[GGA-PBEsol] Na₂CsSbSe₄ [I4̄2m], +0.8% [100] uniaxial strain: mh* (harmonic average over directions) = 1.832 m₀, E(ε) − E(0) = 0.209 meV atom⁻¹, uniaxial stress (tension positive) = 0.217 GPa